Computed values

LAK ΔSCF on r²SCAN geometries gives a Zn atom (neighbours O at 1.93, 2.05 and 2.31 Å; H at 1.60 Å; nearest metal Ga at 2.83 Å; 1.6 Å from the defect) at interstitial H (charge -1; as H on metal; nearest metals Zn at 1.6 Å, Zn at 1.8 Å, Zn at 2.9 Å, In at 3.3 Å and Ga at 3.5 Å) in amorphous phase of In-Ga-Zn-O with 1:2:1 cation stoichiometry (remark: not checked against measurements; a learned potential made the glass; usually not the lowest form at this charge; includes a lasting rearrangement of the glass; without the cell's charged background, about 0.2 eV higher per unit of positive charge) a core-level Zn 2p binding-energy shift (relative to its element's mean in the defect-free film) of 0.48 eV.

DFT-HSE06 gives the Ge_La-Si_La associate in hexagonal La2O3 (P-3m1, No. 164) (charge -1, spin 1/2, about C1 symmetry, nucleus: La with 7 O at 2.36 to 2.80 Å, 3.41 Å from the atom with the most spin) (remark: this charge is never the stable one; the isotropic part lacks core polarization) an isotropic ¹³⁹La hyperfine coupling a of -9.28 MHz and an axial ¹³⁹La hyperfine coupling b (A∥ = a + 2b) of 2.98 MHz.